Computed values

| compound | symmetry | theory | lowest optical phonon at the zone centre (negative if imaginary) [cm⁻¹] |
|---|---|---|---|
| Mo2CrTaN4 | P-3m1 | HSE12s | 127.8 |